Computed values

Task: estimate the r²SCAN result for Cs₂TlCl₅ (I4mm) (ε = +1.5% along [110], all other strain components zero).
Answer: me* 0.72 m₀

Task: estimate the r2SCAN+D4+SOC result for C₆Br₆ (P2₁/c).
Answer: me* 0.66 m₀

Task: estimate the r²SCAN result for Cs2TiClBr5 (I4mm) (remark: doubtful).
Answer: me* 2.34 m₀

Q: What does GLLB-SC give for cadmium diarsenide (I4₁22) (-0.8% (100) biaxial strain)?
A: The me* is 0.10 m₀.
When unstrained CdAs2 (I4122) is measured, the electron mass is 0.2 m_e.

Q: What does GGA-PBEsol give for MgHgZn₂Te₄ (Aem2)?
A: The me* is 0.07 m₀.

Task: estimate the mBJ result for ScHf2NbO8 (I-4m2).
Answer: me* 1.44 m₀

Q: What does HSE06+D3 give for C26H34N4 (P-1) (at 3 GPa)?
A: The me* is 1.66 m₀.

Task: estimate the r²SCAN result for TlYbS₂ (P6₃/mmc).
Answer: me* 0.41 m₀

Q: What does rVV10 give for C₄H₅IN₂O (P1̄) (at a pressure of 4 GPa) (remark: doubtful: the cell isn't fully relaxed)?
A: The me* is 1.46 m₀.

Task: estimate the r2SCAN+D3(BJ) result for As₂S₂Se (R3̄m) (+1.5% (0001) biaxial strain).
Answer: me* 0.18 m₀

Task: estimate the HSE result for GeP₄S₇ (P3̄m1).
Answer: me* 0.29 m₀

Task: estimate the r²SCAN result for MgCdZnHgTe₄ (Pmm2) (-1% uniaxial strain parallel to [010]).
Answer: me* 0.10 m₀

Task: estimate the DFT-LDA result for Pb₄Nb₂O₉ (P6₃/m).
Answer: me* 1.07 m₀

Task: estimate the r²SCAN result for ordered Zr₀.₇₅Ti₀.₂₅O₂ (P4̄3m) (-2.4% (001) biaxial strain).
Answer: me* 2.27 m₀

Task: estimate the r2SCAN+D3(BJ) result for La₂CCl₂ (P3̄m1) (constrained to the Gd₂CCl₂ lattice).
Answer: me* 0.43 m₀

Q: What does rev-vdW-DF2 give for trigonal Se (P3121) (+1.5% shear strain between [11-20] and [0001]) (remark: doubtful: it relaxed to a cell whose proportions differ from the given one's by over 8%)?
A: The me* is 0.10 m₀.

Q: What does r²SCAN give for InAl₇As₇P (Cm) (+3% (100) biaxial strain) (remark: doubtful)?
A: The me* is 0.34 m₀.

Task: estimate the optB88-vdW result for C₆H₇N₃O₃ (P2₁/c) (+1.6% (001) biaxial strain) (remark: doubtful).
Answer: me* 5.78 m₀

Task: estimate the GGA-PBEsol result for dilithium peroxide (Cmce).
Answer: me* 1.44 m₀

Q: What does HSE give for CaB2GeO6 (R-3)?
A: The me* is 1.22 m₀.

Task: estimate the TASK result for Pd3Ta2S8 (P-3m1).
Answer: me* 1.14 m₀

Task: estimate the GGA-PBEsol result for PbCdSnS₃ (P3m1) (remark: doubtful).
Answer: me* 0.26 m₀

Q: What does HSE06+D3 give for germanium(IV) bromide (I4̄2m) (at a pressure of 4.5 GPa)?
A: The me* is 0.71 m₀.

Q: What does r²SCAN give for Hg2Zn3SSe4 (R3m)?
A: The me* is 0.06 m₀.